Simulation summary

bare tungsten(110), butanoic acid adsorbed, A = 1.13 nm² per cell by r2SCAN+rVV10 (remark: the adsorbed molecule has a nearly broken bond) → nearest-neighbour distance from the molecule's C to surface W 2.20 Å, nearest-neighbour distance from the molecule's O to surface W 2.10 Å, Δd<sub>max</sub>(C–O)/d<sub>0</sub> upon adsorption 21 %, Bader net charge of the adsorbate -1.08 e